PbSe2Sn (R3m), nanosheet, 3 layers / LDA (remark: doubtful) / work function Φ: 5.59 eV